Simulation summary

Task: estimate the r2SCAN + a Boltzmann size-effect model result for cubic MgAg2Zn [No. 225] (single-crystalline, (001) top surface, I ∥ [110], specularity parameter p = 0 at all surfaces) (remark: not checked against measurements; its bulk resistivity comes from a calculation that missed its lab check).
Answer: thin-film resistivity at 295 K and 5 nm thickness 13.3 μΩ-cm, thin-film resistivity at 295 K and 10 nm thickness 9.31 μΩ-cm and thin-film resistivity at 295 K and 20 nm thickness 7.05 μΩ-cm

Task: estimate the r2SCAN + a Boltzmann size-effect model result for B2 LuPd (J ⟂ [100] within the (001) surface plane, single crystal, Fuchs-Sondheimer-type diffuse surfaces with p = 0) (remark: not checked against measurements; its bulk resistivity comes from a calculation that missed its lab check).
Answer: thin-film resistivity at 295 K and 5 nm thickness 12.1 μΩ-cm, thin-film resistivity at 295 K and 10 nm thickness 10.1 μΩ-cm and thin-film resistivity at 295 K and 20 nm thickness 8.97 μΩ-cm

Task: estimate the r2SCAN + a Boltzmann size-effect model result for δ-Ni5Ga3 ((010)-oriented top face, current lying in the (010) plane and normal to [001], single-crystalline, specularity p = 0, a axis shorter than b) (remark: not checked against measurements; its bulk resistivity comes from a calculation that missed its lab check).
Answer: thin-film resistivity at 295 K and 5 nm thickness 22.1 μΩ-cm, thin-film resistivity at 295 K and 10 nm thickness 17.2 μΩ-cm and thin-film resistivity at 295 K and 20 nm thickness 14.3 μΩ-cm

Q: What does r2SCAN + a Boltzmann size-effect model give for L12 NbRu3 [Pm-3m] ((001) top surface, current in that plane and perpendicular to [100], single crystal with fully diffuse surfaces) (remark: not checked against measurements; its bulk resistivity comes from a calculation that missed its lab check)?
A: The thin-film resistivity at 295 K and 5 nm thickness is 18.3 μΩ-cm, the thin-film resistivity at 295 K and 10 nm thickness is 15.6 μΩ-cm and the thin-film resistivity at 295 K and 20 nm thickness is 14.1 μΩ-cm.

Task: estimate the PBEsol + a Boltzmann size-effect model result for orthorhombic MoPt2 [No. 71] (single-crystalline, (111) top surface, I ∥ [1-10], specularity parameter p = 0 at all surfaces) (remark: not checked against measurements; its bulk resistivity comes from a calculation that missed its lab check; the lattice has imaginary phonons at 295 K in one or more functionals).
Answer: thin-film resistivity at 295 K and 5 nm thickness 24.6 μΩ-cm, thin-film resistivity at 295 K and 10 nm thickness 19.7 μΩ-cm and thin-film resistivity at 295 K and 20 nm thickness 17.1 μΩ-cm

Q: What does PBEsol + a Boltzmann size-effect model give for hexagonal SrPt3Al2 [No. 191] (J ⟂ [0001] within the (11-20) surface plane, single crystal, Fuchs-Sondheimer-type diffuse surfaces with p = 0) (remark: not checked against measurements; its bulk resistivity comes from a calculation that missed its lab check; the lattice has imaginary phonons at 295 K in one or more functionals)?
A: The thin-film resistivity at 295 K and 5 nm thickness is 66.5 μΩ-cm, the thin-film resistivity at 295 K and 10 nm thickness is 47.1 μΩ-cm and the thin-film resistivity at 295 K and 20 nm thickness is 36.5 μΩ-cm.

Task: estimate the r2SCAN + a Boltzmann size-effect model result for NiAs-type CuSn (monocrystalline, zero surface specularity, mean over crystallographic orientations) (remark: not checked against measurements; its bulk resistivity comes from a calculation that missed its lab check).
Answer: thin-film resistivity at 295 K and 5 nm thickness 14.3 μΩ-cm, thin-film resistivity at 295 K and 10 nm thickness 10.3 μΩ-cm, thin-film resistivity at 295 K and 20 nm thickness 8.11 μΩ-cm and thin-film resistivity at 295 K and 50 nm thickness 6.73 μΩ-cm

Q: What does r2SCAN + a Boltzmann size-effect model give for tetragonal LaOs2Si2 [No. 139] (J ⟂ [010] within the (101) surface plane, single crystal, Fuchs-Sondheimer-type diffuse surfaces with p = 0) (remark: not checked against measurements; its bulk resistivity comes from a calculation that missed its lab check)?
A: The thin-film resistivity at 295 K and 5 nm thickness is 23.3 μΩ-cm, the thin-film resistivity at 295 K and 10 nm thickness is 18.5 μΩ-cm and the thin-film resistivity at 295 K and 20 nm thickness is 16.0 μΩ-cm.

Task: estimate the r2SCAN + a Boltzmann size-effect model result for Heusler Ni2HfAl [No. 225] (monocrystalline, zero surface specularity, mean over crystallographic orientations) (remark: not checked against measurements; its bulk resistivity comes from a calculation that missed its lab check).
Answer: thin-film resistivity at 295 K and 5 nm thickness 49.0 μΩ-cm, thin-film resistivity at 295 K and 10 nm thickness 43.4 μΩ-cm, thin-film resistivity at 295 K and 20 nm thickness 40.8 μΩ-cm and thin-film resistivity at 295 K and 50 nm thickness 39.4 μΩ-cm

Q: What does r2SCAN + a Boltzmann size-effect model give for NiSi [Pmmn] ((101) top surface, current in that plane and perpendicular to [010], single crystal with fully diffuse surfaces, with the a axis shorter than b) (remark: not checked against measurements; its bulk resistivity comes from a calculation that missed its lab check)?
A: The thin-film resistivity at 295 K and 5 nm thickness is 22.0 μΩ-cm, the thin-film resistivity at 295 K and 10 nm thickness is 15.4 μΩ-cm and the thin-film resistivity at 295 K and 20 nm thickness is 11.8 μΩ-cm.

Q: What does r2SCAN + a Boltzmann size-effect model give for hexagonal MgAu2Ga [No. 194] (monocrystalline, zero surface specularity, mean over crystallographic orientations) (remark: not checked against measurements; its bulk resistivity comes from a calculation that missed its lab check)?
A: The thin-film resistivity at 295 K and 5 nm thickness is 26.7 μΩ-cm, the thin-film resistivity at 295 K and 10 nm thickness is 19.2 μΩ-cm, the thin-film resistivity at 295 K and 20 nm thickness is 15.0 μΩ-cm and the thin-film resistivity at 295 K and 50 nm thickness is 12.4 μΩ-cm.

Task: estimate the r2SCAN + a Boltzmann size-effect model result for D022 Al3Ta [I4/mmm] ((101) top surface, current along [010], single crystal with fully diffuse surfaces, D022 structure) (remark: not checked against measurements; its bulk resistivity comes from a calculation that missed its lab check).
Answer: thin-film resistivity at 295 K and 5 nm thickness 88.9 μΩ-cm, thin-film resistivity at 295 K and 10 nm thickness 59.7 μΩ-cm and thin-film resistivity at 295 K and 20 nm thickness 42.8 μΩ-cm

Q: What does r2SCAN + a Boltzmann size-effect model give for NaTl-type LiZn [No. 227] (J ⟂ [10-1] within the (111) surface plane, single crystal, Fuchs-Sondheimer-type diffuse surfaces with p = 0) (remark: not checked against measurements; its bulk resistivity comes from a calculation that missed its lab check)?
A: The thin-film resistivity at 295 K and 5 nm thickness is 15.8 μΩ-cm, the thin-film resistivity at 295 K and 10 nm thickness is 11.5 μΩ-cm and the thin-film resistivity at 295 K and 20 nm thickness is 9.28 μΩ-cm.

Q: What does PBEsol + a Boltzmann size-effect model give for cubic Li2RhAl [No. 216] (monocrystalline, zero surface specularity, mean over crystallographic orientations) (remark: not checked against measurements; its bulk resistivity comes from a calculation that missed its lab check)?
A: The thin-film resistivity at 295 K and 5 nm thickness is 15.7 μΩ-cm, the thin-film resistivity at 295 K and 10 nm thickness is 11.5 μΩ-cm, the thin-film resistivity at 295 K and 20 nm thickness is 9.22 μΩ-cm and the thin-film resistivity at 295 K and 50 nm thickness is 7.84 μΩ-cm.

Q: What does r2SCAN + a Boltzmann size-effect model give for trigonal Ni2Ga3 [No. 164] (J ⟂ [-12-10] within the (10-10) surface plane, single crystal, Fuchs-Sondheimer-type diffuse surfaces with p = 0) (remark: not checked against measurements; its bulk resistivity comes from a calculation that missed its lab check)?
A: The thin-film resistivity at 295 K and 5 nm thickness is 20.9 μΩ-cm, the thin-film resistivity at 295 K and 10 nm thickness is 15.7 μΩ-cm and the thin-film resistivity at 295 K and 20 nm thickness is 12.6 μΩ-cm.

Q: What does r2SCAN + a Boltzmann size-effect model give for C15 ZrMo2 (J ⟂ [1-10] within the (110) surface plane, single crystal, Fuchs-Sondheimer-type diffuse surfaces with p = 0) (remark: not checked against measurements; its bulk resistivity comes from a calculation that missed its lab check)?
A: The thin-film resistivity at 295 K and 5 nm thickness is 26.3 μΩ-cm, the thin-film resistivity at 295 K and 10 nm thickness is 19.6 μΩ-cm and the thin-film resistivity at 295 K and 20 nm thickness is 16.1 μΩ-cm.

Q: What does r2SCAN + a Boltzmann size-effect model give for hexagonal Au2InGa2 [No. 194] (single-crystalline, (10-10) top surface, I ∥ [-12-10], specularity parameter p = 0 at all surfaces) (remark: not checked against measurements; its bulk resistivity comes from a calculation that missed its lab check)?
A: The thin-film resistivity at 295 K and 5 nm thickness is 19.0 μΩ-cm, the thin-film resistivity at 295 K and 10 nm thickness is 14.6 μΩ-cm and the thin-film resistivity at 295 K and 20 nm thickness is 12.1 μΩ-cm.

Q: What does r2SCAN + a Boltzmann size-effect model give for D019 MoIr3 (J ⟂ [-12-10] within the (10-11) surface plane, single crystal, Fuchs-Sondheimer-type diffuse surfaces with p = 0) (remark: not checked against measurements; its bulk resistivity comes from a calculation that missed its lab check)?
A: The thin-film resistivity at 295 K and 5 nm thickness is 27.7 μΩ-cm, the thin-film resistivity at 295 K and 10 nm thickness is 21.0 μΩ-cm and the thin-film resistivity at 295 K and 20 nm thickness is 17.6 μΩ-cm.

Task: estimate the r2SCAN + a Boltzmann size-effect model result for LiIr [P-6m2] ((11-20) top surface, current along [0001], single crystal with fully diffuse surfaces) (remark: not checked against measurements; its bulk resistivity comes from a calculation that missed its lab check).
Answer: thin-film resistivity at 295 K and 5 nm thickness 3060 μΩ-cm, thin-film resistivity at 295 K and 10 nm thickness 2120 μΩ-cm and thin-film resistivity at 295 K and 20 nm thickness 1650 μΩ-cm